Computed values

TaLiO3 [R3c], LiNbO3-type, equibiaxial tensile strain in the (0001) plane, relaxed along the plane normal by DFT (r2SCAN) (remark: the structure may change to another form before the highest stress; past the first instability in r2SCAN) → average in-plane true stress at 14.5% biaxial strain 18.8 GPa, average in-plane true stress at 15% biaxial strain 19.8 GPa, average in-plane true stress at 16% biaxial strain 21.5 GPa, average in-plane true stress at 18% biaxial strain 24.4 GPa, average in-plane true stress at 20% biaxial strain 26.3 GPa, average in-plane true stress at 22% biaxial strain 26.8 GPa
Ru [Fm-3m], under equibiaxial tensile strain in the (111) plane, relaxed along the normal by DFT (PBEsol) → average in-plane true stress at 0.8% biaxial strain 5.95 GPa, average in-plane true stress at 2% biaxial strain 13.9 GPa